Calculated properties

B11 TiCu; PBE; electronic DOS in a window of about ±0.2 eV centered on the Fermi energy: 0.624 states/eV per atom; mean Fermi speed: 3.793 10⁵ m/s